At the optB88-vdW//rev-vdW-DF2 level, a (211)-oriented surface of Al1 Mo3 (Pm-3n, no. 223) (outer planes as cut: Mo2/Al2Mo2/Mo2/Mo2 at depths of 0.0/0.5/1.0/2.0 Å) (remark: not checked against measurements) shows a work function φ of 4.50 eV.
According to ωB97M-V//ωB97X-D3(BJ), the gas-phase dissociation SnMe(NH2)⁺ → Sn(NH2)⁺ + CH3 (remark: not checked against measurements) has a dissociation energy (T = 0 K) of 1.05 eV.
According to r²SCAN, an In atom (bonded to 5 O; to 6 O without the defect; 2.31 Å from the defect) at an O vacancy holding one H (charge +1; as H on metal; the missing O was bonded to 4 In; nearest metals In at 2.1 Å, In at 2.2 Å, In at 2.3 Å, In at 3.0 Å and Ga at 3.3 Å) in amorphous In-Ga oxide (In:Ga = 3:1) (remark: not checked against measurements; a learned potential made the glass; without the cell's charged background, about 0.2 eV higher per unit of positive charge; with the core hole its sign may differ) has an initial-state In 1s core-level shift (CLS) from the mean In binding energy in the defect-free film of -0.48 eV and a change in the atom's initial-state In 1s binding energy on introducing the defect of 0.30 eV.
At the r²SCAN + harmonic transition-state theory level, a Ga dangling bond backed by two As atoms and one O atom near the Al2O3 interface with the cation-terminated (001) face of In0.5Ga0.5As (0.5 Å into the In0.5Ga0.5As from interface 2, the lower cation-terminated (001) face of In0.5Ga0.5As against Al2O3, total charge 0, reaction: among the atoms of Ga• + HF, a step that breaks In-As, In-F, Al-O and O-H and forms Ga-F, In-H and Al-F) (remark: one path at one site in one model; a more direct path may be much lower; the products have a lower arrangement; only H's modes are counted, with one too many at the saddle; no tunnelling; not checked against measurements) shows a reverse H/D kinetic isotope effect at 125 °C of 1.4 and a reverse H/D kinetic isotope effect at 400 °C of 1.2.
According to r²SCAN-D4/SMD//B3LYP-D4 with no outer waters, the aqueous conversion of [Cu(C5H7O2)(H2O)4]⁺ (octahedral, doublet, ligand bound by 2 carbonyl O) to [Cu(C5H7O2)(H2O)3]⁺ (square pyramidal, doublet, ligand bound by 2 carbonyl O) (balanced by liquid water; ligand, in any protonation state: acetylacetonate) (remark: not checked against measurements) has a standard Gibbs free energy change at 25 °C of -3.8 kJ mol⁻¹.
At the ωB97M(2)//PBE0-D3(BJ) level, the gas-phase reaction ScCl2(hmds) → ScCl2 + hmds (hmds: bis(trimethylsilyl)amido) (remark: not checked against measurements) shows a bond dissociation energy at 298 K (as an enthalpy) of 500.5 kJ mol⁻¹.
At the r²SCAN+rVV10 level, the band of the O-H stretch of hydrogen-bonded OH bonded to Si (the 2nd highest in wavenumber of 3 such; one mode per cell) at the reacting site after the step O-H* + Hf(NEtMe)4 → O-Hf(NEtMe)3* + HNEtMe on amorphous SiO2 surface with 4.1 OH groups per nm² (cell area 1.5 nm²) (remark: such values missed their lab check in r2SCAN+rVV10; one small patch, and a learned potential made the glass; the product may have lower forms) shows a wave number (harmonic) of 3337 1/cm and a vibrational wavenumber in the harmonic approximation with hydrogen exchanged for deuterium of 2434 1/cm.
At the GGA-PBEsol level, the Cu/O/Cu sandwich with fcc (001) leads and an O coverage of 15.6 atoms/nm² (sequence from the lowest layer up, close-packed atomic rows parallel to each other) (remark: the same calculation in r2SCAN missed its lab check; an idealized interface; the parted faces rebuild; a lower structure may exist) shows a work of separation W_sep at the weakest plane of 0.78 J/m^2.
At the RPBE level, Sn at the Σ7 (21-30)[0001] symmetric tilt grain boundary in hcp Ru (one solute atom per 0.61 nm²) (remark: the same calculation in r2SCAN missed its lab check) shows a segregation energy at the most stable site, relative to a substitutional site in bulk Ru (negative = favorable segregation) of -1.50 eV.
At the r²SCAN+rVV10 level, phenol adsorbed on Mo(110) (clean surface) (1.12 nm² supercell) shows a shortest distance from the molecule's C to the surface's Mo of 2.20 Å, a shortest distance from the molecule's O to the surface's Mo of 2.39 Å, a maximum C–C bond elongation in the adsorbed molecule relative to the free molecule of 5 % and a Bader charge of the adsorbate of -1.02 e.
At the scalar-relativistic LDA level, the Ga + Tc system (two neutral atoms in free space) (head-on approach along the lowest potential curve found, at the stated c.m. energy) (remark: not checked against measurements) shows a turning-point distance for a collision energy of 1000 eV of 0.612 Å and a turning-point distance for a collision energy of 3000 eV of 0.4395 Å.
At the PBEsol on r²SCAN+rVV10 geometries level, a freestanding HfO2 membrane with (001) faces and 6 cation layers, derived from the polar oIII polymorph (Pca2_1) (polar along c, each face with 2 NH in place of 2 O per 26 Å² surface cell, polarity labels refer to the as-cut slab) (remark: not checked against measurements; the film left that phase as it relaxed, and what it became depends on the search) shows an excess energy normalised to surface area, averaged over both sides, taking the crystal and free NH3 and H2O at 0 K as zero of 2.648 J/m^2 and a relative energy ΔE with the bulk m-phase (P21/c) and isolated NH3 and H2O at 0 K as reference states of 781.7 meV per cation.
According to RPBE//rev-vdW-DF2, the reaction Rh(acac)3* → Rh(CH3C(O)CHC(CH2)O)(acac)2* + H* on Rh(211) (acac: acetylacetonate) (remark: this method puts whole depositions too far uphill) has a reaction energy relative to isolated adsorbed species, without coadsorbate interactions of -0.10 eV.
According to r²SCAN-D4//PBE0-D3(BJ), the gas-phase reaction ZrCl3(NHEt) → ZrCl3(NH2) + C2H4 (remark: not checked against measurements) has a Δ‡H at 298 K (one step) of 285.0 kJ mol⁻¹.
At the RPBE//rev-vdW-DF2 level, the reaction Ni(CH2CHCH2)(Cp)* → Ni(CH2CHCH2)* + (Cp)* on Ni(111) (remark: this method puts whole depositions too far uphill) shows a reaction energy relative to isolated adsorbed species, without coadsorbate interactions of -1.30 eV.
According to r²SCAN+rVV10, monoclinic ZrO2 (P21/c) (+3% biaxial strain relative to the polar phase's (011) plane, lowest-energy orientation for this phase) (remark: not checked against measurements) has a pseudocubic short-axis length of 4.936 Å, a middle pseudocubic lattice parameter of 5.075 Å and a maximum pseudocubic lattice parameter of 5.429 Å.
According to ωB97M-V/SMD//B3LYP-D4, the fourth transition state in the aqueous cleavage of the Si-O bond of Si(NH2)(OH)2-OSiH3 (a cluster model of silicon oxynitride) by HF (3 further explicit waters, etchant at 1 mol/L, associative path; at this point: Si-O breaks) has a Si-O WBO (bond to leaving group) of 0.21, an IAO atomic charge at the Si centre of 1.87 e and a leaving O atom charge (IAO) of -0.87 e.
According to transition-state theory with Eckart tunneling on PW6B95-D3(BJ)//ωB97X-D3(BJ), the gas-phase silylation WH2Cp2 + SiH2Cl2 → WH(SiHCl2)Cp2 + H2 (remark: not checked against measurements) has a log10 rate constant (cm3 molecule-1 s-1, 100 °C, high-P limit) of -32.5, a log10 rate constant (cm3 molecule-1 s-1, 200 °C, high-P limit) of -29.0, a log10 rate constant (cm3 molecule-1 s-1, 300 °C, high-P limit) of -26.6 and a log10 rate constant (cm3 molecule-1 s-1, 400 °C, high-P limit) of -24.8.
According to rev-vdW-DF2 on r²SCAN+rVV10 geometries, h-BN monolayer, free-standing, with a 21.8° tilt grain boundary of 5- and 7-membered rings with like-atom B-B bonds, and one Re atom (remark: not checked against measurements; assumes that the spin changes freely) has an out-of-plane diffusion barrier across the sheet from the top side, from the landing site of 1.68 eV and a bottom-to-top penetration barrier (E_b) from the as-landed adsorbed state of 1.36 eV.
At the LAK on r²SCAN geometries level, an O atom (bonded to 1 In, 2 Ga and 2 Zn; 3.04 Å from the defect) at interstitial H (charge -1; as H on metal; nearest metals Zn at 1.7 Å, Ga at 1.9 Å, In at 3.0 Å, In at 3.3 Å and Zn at 3.4 Å) in amorphous InGaZnO4 (a-InGaZnO4) (remark: such values missed their lab check; a learned potential made the glass; usually not the lowest form at this charge) shows a C_Q (e²qQ/h) of ¹⁷O of 2.17 MHz.
According to transition-state theory on rev-vdW-DF2//r²SCAN+rVV10, the reaction SiHCl* → SiH* + Cl* (decomposition of an adsorbed fragment; the group's Cl moves to a surface Si atom that is two bonds from its site) bridging the two atoms of one dimer (Si and Si) on Si(001) 2×1 surface without co-adsorbates (2.36 nm² surface cell) (remark: r2SCAN+rVV10 missed its lab check on barriers) has a log10 of the rate constant in s⁻¹ at 400 °C of 7.8, a log10 of the rate constant in s⁻¹ at 600 °C of 8.8, a log10 of the rate constant in s⁻¹ at 800 °C of 9.5 and a log10 of the rate constant in s⁻¹ at 1000 °C of 9.9.
According to harmonic transition-state theory on optB88-vdW//rev-vdW-DF2, cyclo[C(CH2CH3)(SiCl3)CHCHCHCH]_ads → cyclo[C(CH2CH3)(SiCl2)CHCHCHCH]_ads + Cl_ads at the Ni/Si-terminated NiSi(111) surface (remark: the same calculation in rev-vdW-DF2 missed its lab check on barriers) has a base-10 logarithm of the forward reaction rate constant in s⁻¹ at 200 °C of 0.3, a base-10 logarithm of the forward reaction rate constant in s⁻¹ at 300 °C of 2.6, a base-10 logarithm of the forward reaction rate constant in s⁻¹ at 400 °C of 4.2, a log10 k_b (s⁻¹ per site, unit coverages) at 300 °C of -9.7 and a log₁₀ of the surface reaction probability per collision from the gas phase at 300 °C of -2.4.
According to r²SCAN, the (V_N + Al_Si) complex in β-Si3N4 (net charge +2, on the nitrogen lattice site with 3 N–Si bonds of 1.73 Å) (remark: such values missed their lab check) has a N 1s XPS binding energy shift from the pristine host (initial-state approximation, one atom 2.0 Å away from the defect center) of 0.54 eV, a mean initial-state N 1s binding energy shift of 2 atoms at 2.1 Å from the defect centre, relative to the pristine crystal of 0.26 eV, an initial-state ΔE_B(N 1s) w.r.t. perfect crystal (avg. of 2 atoms at r = 3.0 Å from defect center, lower-valued of 2 site types at this r) of 1.15 eV, a N 1s BE shift vs. defect-free bulk in the initial-state approximation (single atom 3.0 Å from the defect centre, higher-valued of 2 environments at this distance) of 1.85 eV, a mean initial-state N 1s binding energy shift of 2 atoms at 3.4 Å from the defect centre, relative to the pristine crystal of 1.61 eV and a N 1s XPS binding energy shift from the pristine host (initial-state approximation, one atom 3.7 Å away from the defect center) of 1.10 eV.
At the HSE06 on r²SCAN geometries level, a Ga atom (bonded to 4 O at 1.82 to 1.93 Å) (the higher in coupling of 2 such) in amorphous Ga-Zn oxide (Ga:Zn = 2:1) (defect-free, quenched sample 2) (remark: such values missed their lab check; a learned potential made the glass) shows a ⁷¹Ga quadrupole coupling C_Q (eQV_zz/h) of 25.9 MHz.